| Compound | Case | Theory | Remark | Height above the topmost non-hydrogen atom of the adsorbate-free surface [Å] |
|---|---|---|---|---|
| Ir(111)-(2×2)-O (θ = 1/4, fcc sites) | F atom (bonded to S; F-S 1.57 Å; one of 2 alike) of intact adsorbed SF4, coverage 0.98 × 10¹⁴ cm⁻² | r2SCAN+rVV10 | at best metastable, as a reacted form is lower | 2.2 |
| clean m-HfO2(-111) | F atom (in F3S; bonded to S, and to Hf of the surface; F-S 1.86 Å, F-surface Hf 2.26 Å) of reacted SF4 (split into F3S (on Hf and O) and F (on Hf)), coverage 0.76 × 10¹⁴ cm⁻² | r2SCAN+rVV10 | other products may be lower | 1.1 |